Within DFT-r2SCAN, beta-dinickel diphosphate(110) (14.9 Å film) (remark: not the ground state) is found to have a surface energy σ of 0.6 J/m2.